First-principles data

Al2Cu3IrTa2 (No. 99) (in the unit cell of Ta2Ru3IrAl2) was studied in r2SCAN, where its mean NN distance equals 2.615 Å and its mean distance between the copper site and the 14 closest atoms equals 2.835 Å.